DFT (PBEsol) run on Mg7In2 (space group No. 162), neutral O_i center, supercell size: 27 atoms finished: density of states within about 0.4 eV of the Fermi level = 0.389 states/eV per atom
DFT (PBEsol) run on Au2InSn3 (space group No. 187), Hg_Au center (next to 1 Au, 1 In and 6 Sn), 1 of 12 replaced finished: density of states within about 0.4 eV of the Fermi level = 0.436 states/eV per atom
HSE06 hybrid DFT run on Ga5AlN3As3 (space group P3m1), Sn substituting for Ga (site 5 of 5), 1 in 15 finished: density of states within about 0.4 eV of the Fermi level = 0.063 states/eV per atom
AM05 run on titanium mononitride, Ni_Ti center, 1 of 16 replaced finished: density of states within about 0.4 eV of the Fermi level = 0.458 states/eV per atom, spin polarisation near the Fermi level = -11.92 %, net spin moment of the cell = 1.416 μB, largest spin moment on one atom = 0.984 μB
DFT (PBEsol) run on Nb10Sn7 (space group No. 162), neutral O_i center, supercell size: 34 atoms finished: density of states within about 0.4 eV of the Fermi level = 0.663 states/eV per atom
r2SCAN meta-GGA run on Pd3TlH (space group Pm-3m) (remark: doubtful: the average over energy may be far from the value at the Fermi level itself, and can even change the other way) finished: density of states within about 0.4 eV of the Fermi level = 0.123 states/eV per atom
r2SCAN meta-GGA run on Mg2Au2Ag (space group No. 127), neutral Au_Mg center, supercell size: 30 atoms finished: density of states within about 0.4 eV of the Fermi level = 0.279 states/eV per atom
r2SCAN meta-GGA run on hexagonal zirconium(II) oxide, La_Zr center (6-fold site), 1 of 18 replaced finished: density of states within about 0.4 eV of the Fermi level = 0.156 states/eV per atom
TM run on La4As2SbBi (space group No. 10) finished: density of states within about 0.4 eV of the Fermi level = 0.201 states/eV per atom
r2SCAN meta-GGA run on cadmium silicon diarsenide (space group No. 115), neutral Cd_As center, supercell size: 32 atoms finished: density of states within about 0.4 eV of the Fermi level = 0.205 states/eV per atom
DFT (PBEsol) run on TiNb3C2P2 (space group P3m1), Bi substituting for P (next to 3 Nb and 3 Ti), 1 in 8 finished: density of states within about 0.4 eV of the Fermi level = 0.302 states/eV per atom
HSE12 run on La4SbAs2Te (space group No. 10), neutral v_Te center, supercell size: 32 atoms finished: density of states within about 0.4 eV of the Fermi level = 0.310 states/eV per atom
r2SCAN meta-GGA run on LaCoGe3 (space group No. 107) finished: density of states within about 0.4 eV of the Fermi level = 0.366 states/eV per atom
r2SCAN+rVV10+SOC run on Pt9Pd2Sb (space group No. 123), Au_Pd center, 1 of 8 replaced finished: density of states within about 0.4 eV of the Fermi level = 1.041 states/eV per atom
HSE06 hybrid DFT run on Y6RuIn2 (space group No. 189), neutral In_Ru center, supercell size: 54 atoms finished: density of states within about 0.4 eV of the Fermi level = 0.945 states/eV per atom
DFT (PBEsol) run on Zr4NbC5 (space group No. 166) finished: density of states within about 0.4 eV of the Fermi level = 0.237 states/eV per atom
HSE06 hybrid DFT run on BaCuO2 (space group P4/mmm), Se substituting for O, 1 in 16 finished: density of states within about 0.4 eV of the Fermi level = 0.184 states/eV per atom
HSE06 hybrid DFT run on Ga6NAs4Sb (space group Cm), neutral Ga vacancy (site 3 of 6), 36-atom cell finished: density of states within about 0.4 eV of the Fermi level = 0.092 states/eV per atom
EV93 run on Heusler TiCu2Al, Ni_Al center, 1 of 8 replaced finished: density of states within about 0.4 eV of the Fermi level = 0.424 states/eV per atom
BEEF-vdW run on ordered W0.125Mo0.875 (space group No. 166), neutral v_W center, supercell size: 32 atoms (remark: doubtful) finished: density of states within about 0.4 eV of the Fermi level = 0.633 states/eV per atom
r2SCAN meta-GGA run on La2Ir3PtSn4 (space group No. 115), neutral v_La center, supercell size: 30 atoms finished: density of states within about 0.4 eV of the Fermi level = 0.633 states/eV per atom
optB88-vdW run on Ta5Te2, Nb_Ta center (next to 13 Ta and 1 Te) in a sheet, 1 of 20 replaced finished: density of states within about 0.4 eV of the Fermi level = 0.715 states/eV per atom
HLE17 run on Nb2WVS8 (space group No. 25), neutral Va_Nb center (site 2 of 2), supercell size: 24 atoms (remark: doubtful: the cells may be in different spin or electronic states, so their differences needn't come from the stated change) finished: density of states within about 0.4 eV of the Fermi level = 0.333 states/eV per atom, net spin moment of the cell = 1.865 μB
DFT (PBEsol) run on HfTiGe (space group No. 129), neutral Ge_Ti center, supercell size: 24 atoms finished: density of states within about 0.4 eV of the Fermi level = 0.658 states/eV per atom
DFT-LDA run on IrCoNiAl3 (space group No. 156) finished: density of states within about 0.4 eV of the Fermi level = 0.568 states/eV per atom, largest spin moment on one atom = 0.000 μB
SG4 run on Ta10Nb (space group No. 12) finished: density of states within about 0.4 eV of the Fermi level = 1.338 states/eV per atom
DFT (PBEsol) run on ordered Sn0.3125Ge0.6875 (space group No. 1), neutral v_Sn center (site 1 of 5), supercell size: 48 atoms finished: density of states within about 0.4 eV of the Fermi level = 0.173 states/eV per atom
DFT (PBEsol) run on NbSn5 (space group No. 51), vanadium at the Nb position, 1 of 4 replaced finished: density of states within about 0.4 eV of the Fermi level = 0.526 states/eV per atom
PBEsol+SOC run on MnCo2Ge (space group No. 225), As_Co center, As doping level: 12.5% finished: density of states within about 0.4 eV of the Fermi level = 0.560 states/eV per atom, net spin moment of the cell = 20.03 μB, largest spin moment on one atom = 3.131 μB, largest orbital moment on one atom, in size = 0.044 μB
DFT (PBEsol) run on Pt7Ag5 (space group No. 25), neutral Pt_Ag center (next to 5 Ag and 7 Pt), supercell size: 36 atoms finished: density of states within about 0.4 eV of the Fermi level = 0.819 states/eV per atom
HSE06 hybrid DFT run on In3Au4Sb3Bi2 (space group No. 8), neutral Sb_In center (site 1 of 3), supercell size: 36 atoms finished: density of states within about 0.4 eV of the Fermi level = 0.329 states/eV per atom
OFR2 run on MgFe2Pd9 (space group No. 123) finished: density of states within about 0.4 eV of the Fermi level = 0.833 states/eV per atom, spin polarisation near the Fermi level = -24.84 %, largest spin moment on one atom = 3.290 μB